First-principles data

Task: estimate the PBEsol result for body-centered cubic elemental lithium.
Answer: bulk elastic modulus 13 GPa
As measured, Li (Im-3m) has a bulk modulus of 12.1 GPa.

Task: estimate the PET-OMAD-S (machine-learned potential) result for ordered Hg$_{0.5}$Zn$_{0.5}$S (space group P3m1, trigonal).
Answer: bulk elastic modulus 65 GPa

Task: estimate the PBEsol result for Pt$_{2}$CuAl (space group P4/mmm, tetragonal).
Answer: bulk elastic modulus 225 GPa

Q: What does PBEsol give for B2 VRu (space group Pm-3m)?
A: The bulk elastic modulus is 277 GPa.

Q: What does PBEsol give for hafnium oxysulfide (space group P2$_{1}$3, cubic)?
A: The bulk elastic modulus is 154 GPa.

Task: estimate the PBE result for AgRh$_{3}$ (space group Pm-3m, cubic).
Answer: bulk elastic modulus 197 GPa

Task: estimate the PBEsol result for Au2Bi (space group Fd-3m) (at 4 GPa).
Answer: bulk elastic modulus 144 GPa

Q: What does PET-OMAD-S (machine-learned potential) give for InScN2 (space group P-4m2)?
A: The bulk elastic modulus is 136 GPa.

Q: What does PET-OMAD-S (machine-learned potential) give for PbPtSeTe (space group R3m, rhombohedral)?
A: The bulk elastic modulus is 62 GPa.

Q: What does MACE-MPA-0 (machine-learned potential) give for Ru$_{2}$GeTa (space group P4/mmm, tetragonal) (remark: doubtful: the cell is unstable against strain in DFT)?
A: The bulk elastic modulus is 250 GPa.

Task: estimate the PBEsol result for NaCl-type zinc monoselenide.
Answer: bulk elastic modulus 84 GPa
In experiments on ZnSe (zincblende, F-43m), the bulk modulus is 62 GPa (ultrasonic).

Q: What does PBEsol give for Sc$_{4}$Cu$_{3}$Au (space group Im-3m, cubic)?
A: The bulk elastic modulus is 105 GPa.

Task: estimate the PET-OMAD-S (machine-learned potential) result for B11 ZrAg (space group P4/nmm, tetragonal).
Answer: bulk elastic modulus 110 GPa

Task: estimate the PBEsol result for anatase (titanium(IV) oxide).
Answer: bulk elastic modulus 190 GPa
Measurements on TiO2 (I41/amd) find a bulk modulus of 183 GPa (anatase).

Q: What does PBEsol give for rock-salt potassium iodide?
A: The bulk elastic modulus is 13 GPa.
Measurements on it find a bulk modulus of 11.9 GPa (single crystal, 298 K, from single-crystal elastic constants).

Q: What does PBEsol give for 3C-SiC (space group F-43m)?
A: The bulk elastic modulus is 222 GPa.
Experiment gives SiC (F-43m) a bulk modulus of 220 GPa (β).